Computed values

MoSi2 (I4/mmm), Zr on Mo's site
functional: r2SCAN meta-GGA
remark: not checked against measurements; may not be converged with the cell's size
solution energy (against bulk Zr and bulk Mo): 1.33 eV

SiH3SiH2 adsorbed on Si-terminated Mo3Si(110) precovered with 14.8 Si per nm², 1.35 nm² cell
functional: rev-vdW-DF2
remark: this method missed its lab check on clean surfaces; the layer has a lower arrangement that the search missed
formation energy (against SiH4(g) and H2(g)): -0.68 eV

interstitial carbon near the interface between amorphous Al2O3 and the underlying amorphous InGaZn4O7, 1.8 Å into amorphous InGaZn4O7 from interface 1, bonded to 3 O at charge +4 and to 1 O + 2 Zn at charge 0
functional: HSE06 hybrid DFT
remark: one site in one model; one charge is only metastable; the glass itself may hold the carrier; a lower electronic state wasn't relaxed; this method missed its lab check
vertical level above valence band of amorphous InGaZn4O7 (charge 0 to +1): 1.62 eV
relaxation energy after the vertical transition (charge 0 to +1): 1.21 eV
mass-weighted displacement ΔQ between the charge states (+1/0): 3.9 amu^½ Å

fluorinated (111) facet of bixbyite In2O3 carrying 3.4 F per square nanometre, ligand transfer F* + HCOOH → HCOO* + HF, which hands HCOO to a top In atom (originally bonded to 3 O and 3 F), surface area of 1.78 nm² per cell
functional: RPBE//r²SCAN+rVV10
remark: not checked against measurements; the ligand ends on another atom
reaction energy (from the separated reactants to the separated products): -0.03 eV

Ga-Zn-O in the amorphous phase (Ga:Zn at. ratio 1:1), Ga atom (bonded to 4 O at 1.81 to 1.90 Å), sample 6, generated by quenching, no defect introduced
functional: r²SCAN with semicore states
remark: such values missed their lab check; a learned potential made the glass
quadrupole coupling C_Q of ⁷¹Ga: -15.9 MHz

the reaction cyclo[CH2CH2CH2CH2CH]* → cyclo[CH2CH2CH2CHCH]* + H* on Hf/N-terminated HfN(100)
functional: harmonic transition-state theory on optB88-vdW//rev-vdW-DF2
remark: the same calculation in rev-vdW-DF2 missed its lab check on barriers
log10 of the forward rate constant in s⁻¹ (200 °C): 3.8
log10 of the forward rate constant in s⁻¹ (300 °C): 5.4
log10 of the forward rate constant in s⁻¹ (400 °C): 6.6
log10 of the backward rate constant in s⁻¹ (300 °C, per site at unit coverages): 4.7

Ga-Zn-O in the amorphous phase (Ga:Zn at. ratio 5:1), Ga atom (bonded to 5 O; 2.96 Å from the defect) at an O vacancy (charge +2; the missing O was bonded to 3 Ga and 1 Zn; nearest metals Ga at 1.9 Å, Ga at 2.3 Å, Zn at 2.5 Å, Ga at 2.8 Å and Ga at 3.0 Å)
functional: r2SCAN meta-GGA
remark: not checked against measurements; a learned potential made the glass; includes a lasting rearrangement of the glass; without the cell's charged background, about 0.2 eV higher per unit of positive charge; with the core hole its sign may differ
initial-state Ga 1s binding-energy shift (relative to its element's mean in the defect-free film): 0.34 eV
initial-state Ga 1s binding-energy shift (relative to the same atom without the defect): 0.21 eV

(Ca, Zr) co-doped layered hexagonal AlN with 16.7% Ca and 16.7% Zr on the cation sites, layers held flat, lattice-matched in plane to wurtzite (0001), biaxially strained by -1%, one SQS supercell (Al32Ca8Zr8N48)
functional: DFT-LDA
remark: the same calculation in HSE06 missed its lab check
calculated band gap (counting any defect levels): 1.0 eV

rock salt MgO, (N_O + F_O) complex, charge +1, spin 1/2, about C2 symmetry, nucleus: O with 6 Mg at 2.08 to 2.15 Å, 2.92 Å from the atom with the most spin, mean of 2 alike
functional: DD-PBE0 on HSE06 geometries
isotropic ¹⁷O hyperfine coupling a: -8.47 MHz
axial ¹⁷O hyperfine coupling b (A∥ = a + 2b): -4.96 MHz
quadrupole coupling eQVzz/h of ¹⁷O: -0.34 MHz
net spin on the atom (in its Voronoi cell): 0.027 electrons

alpha-Al2O3 (R-3c, no. 167), C_O center, net spin moment: 0 μB for charge +6, 1 μB for charge +5, metastable defect configuration for charge +6
functional: HISS
remark: it has rearranged away from the named sites; one charge is never the lowest (negative U); the same atoms are lower as another defect; an unsure charge correction
mass-weighted displacement ΔQ between the charge states (+6/+5): 1.96 amu^½ Å
largest displacement of an atom between the charge states (+6/+5): 0.29 Å

wurtzite AlN with Be on 4.17% of the cation sites and Ti on 4.17% of the cation sites, stress-free, one quasi-random Al44Be2Ti2N48 cell, uniform polarization reversal through the layered hexagonal structure
functional: r²SCAN+rVV10
mean travel of the anions relative to the cations: 1.165 Å
effective charge of an anion over its travel: -2.97 e

surface decomposition of MoO(OH)Br2* to MoO2Br2* + H* on the Si termination of Mo5Si3(110)
functional: r²SCAN+rVV10//rev-vdW-DF2
remark: this method puts whole depositions too far uphill
reaction energy (each species adsorbed separately): 0.10 eV

monoclinic ZrO2 (P2_1/c, no. 14), Ag_Zr center, total spin moment of 1 μB in the -2 charge state and 0 μB in the -3 charge state
functional: HISS
remark: such barriers missed their lab check, and real ones can be far lower
classical capture barrier from the configuration-coordinate curves (electron capture at charge -2): 0.44 eV
Marcus capture barrier (electron capture at charge -2): 0.42 eV

amorphous oxide with a metal composition of In:Ga:Zn = 1:2:1, O atom (bonded to 1 Ga and 2 Zn; 3.39 Å from the defect) at an O vacancy (charge +2; the missing O was bonded to 1 In and 2 Ga; nearest metals Ga at 2.0 Å, In at 2.4 Å, Ga at 3.0 Å, Ga at 3.1 Å and Ga at 3.2 Å)
functional: LAK on r²SCAN geometries
remark: such values missed their lab check; a learned potential made the glass; the sign means little, as η is near 1
quadrupole coupling C_Q of ¹⁷O: -4.61 MHz

OH-terminated α-cristobalite SiO2(101) bearing 4.9 single Si–OH groups per square nanometer, C atom (in C4H12NO3Si; bonded to H, N, O and C) of the adsorbed product of the step O-SiH2(NEt2)* + O3 → O-SiH2(NEtCHMe-OOOH)* (earlier: SiH2(NEt2)2 binds at O-H and loses NEt2 as HNEt2), adsorbed at a surface density of 0.61 × 10¹⁴ per cm²
functional: r²SCAN ΔSCF on r²SCAN+rVV10 geometries
remark: its lab check passed, but had no case like this; the product may have lower forms
core-level C 1s binding energy (from the vacuum level of the adsorbate-free surface, calibrated to one measured line): 293.06 eV

clean GaN(10-10) surface, N atom (bonded to 2 C and Sn, and to Ga of the surface; one of 2 alike) of intact adsorbed Sn(NMe2)4, adsorbed at a surface density of 1.01 × 10¹⁴ per cm²
functional: r²SCAN on r²SCAN+rVV10 geometries
Bader charge of N (ground state): -1.26 e
Bader charge of N (with the core hole, counting its charge): -1.20 e
adsorbate's gain of Bader electrons with the core hole (which overstates the charge transfer): 0.29
range of the initial-state N 1s shifts over the like atoms (highest less lowest): 0.19 eV